Computed values

Crystal  Symmetry  Functional  Energy separation between the two highest valence bands [eV]
cubic HK3Te  Pm-3m  r²SCAN+rVV10  0.00
triclinic C26H46O4  P-1  r²SCAN+rVV10  0.99